{"compound": "Mo(La) Σ3 (111)/[1-10] symmetric tilt grain boundary, bcc Mo host with La at the boundary", "system": "one solute atom per 0.69 nm²", "method": "r²SCAN", "remark": "this method missed its lab check", "segregation energy from a substitutional site in bulk Mo (negative if bound) (most stable site) [eV]": -2.06}